Crystal	Symmetry	System	Theory	Remark	Result
Cu3TiO4	P2/m	-	r2SCAN+U+rVV10	-	computed direct gap Eg^dir 0.72 eV
CaCuGe2O6	C2/c, No. 15	-	r2SCAN+U+rVV10	-	computed bandgap 2.07 eV
RaLu2Se4	Pnma	-	r²SCAN	-	formation energy per atom -2.19 eV/atom
Ca23ZnSb8(BO3)8	P3, No. 143	-	r2SCANh	-	formation energy per atom -2.57 eV/atom
Sc3B2CHF	P3m1	-	r²SCAN	-	average volume per atom 11.0 Å³ per atom
Hf2ZrC3	Immm	-	r²SCAN	-	B0 241 GPa
ThMnSi	Pnma	-	r²SCAN	-	formation energy per atom -0.56 eV/atom
Be4HgPo4Te	I-4	-	r²SCAN	-	total magnetic moment per atom 0.00 μB per atom
Mg2Ti5ReN8	Immm, No. 71	(110) facet	r²SCAN	-	γ_surf 1.31 J/m2
CuGa2Al(NH3)Se5	Pmn2_1, No. 31	-	rev-vdW-DF2	-	average volume per atom 18.9 Å³ per atom
CsRbWMo2Tc3Sb3Se3	P2_1/m, No. 11	-	r2SCAN+rVV10	the magnetic order is undecided	Fermi-level spin polarization magnitude 57 %
CsCuHfSe3	P2_1/m, No. 11	-	r2SCAN+rVV10	-	total magnetic moment per atom 0.00 μB per atom